{"compound": "LiBiO3 (lithium bismuthate)", "space_group": "R-3, #148", "method": "HSE06 hybrid DFT", "calculated least direct gap [eV]": 2.87, "experiment": "LiBiO3 (Pccn): optical gap = 1.8 eV (diffuse reflectance)"}